First-principles data

We ran r²SCAN on monoclinic Cr2Ti7K2O19 in #12 and found that its magnetization M is 0.13 μ_B/atom. When tetragonal InLaN2 in #123 (at 12 GPa) is calculated with PBEsol+D3, the calculated bandgap energy is 0.00 eV. We ran PBE+D3(BJ) on monoclinic ZnMg7O8 in #10 (at 4.5 GPa) and found that its atomic volume is 9.3 Å3/atom. When orthorhombic Sn2ZrPb3O9 in #65 is calculated with SevenNet-0 (machine-learned potential), the heat of formation is -1.75 eV per atom. We ran LDA on a sheet of BiSb5Se2Te7 (remark: doubtful) and found that its ionisation energy is 5.40 eV. When tetragonal Ti2PbBaO6 in #107 (+1.6% biaxial strain in the (001) plane) is calculated with PET-OMat-S+D3(BJ) (machine-learned potential), the atomic volume is 13.0 Å3/atom. When trigonal SnGeSi6 in #156 is calculated with GGA-PBEsol, the calculated bandgap energy is 0.00 eV. When a freestanding sheet of CdPbBr4 (+1% biaxial strain in its plane) is calculated with GGA-PBEsol, the ionisation energy is 6.73 eV.